Calculated properties

PET-MAD-S 1.6 (machine-learned potential) gives Sn<sub>3</sub>SiSSe<sub>7</sub> (P1, #1) a volume of 29.9 Å³ per atom.
vdW-DF-cx gives the neutral point defect H<sub>i</sub> in fcc Pt (27-atom cell) (remark: doubtful: the result may have an error that comes from the set-up or the analysis) a D(E) averaged from about 0.4 eV below to about 0.4 eV above E<sub>F</sub> of 1.409 states/eV per atom.
rev-vdW-DF2 gives a sheet of Hf3ZrSe8 (C2/m) (1 layer) a ΔE<sub>f</sub> of -1.29 eV atom⁻¹.
PBE predicts that NbMoCo4 (F-43m) has a D(E) averaged from about 0.4 eV below to about 0.4 eV above E<sub>F</sub> of 1.679 states/eV per atom.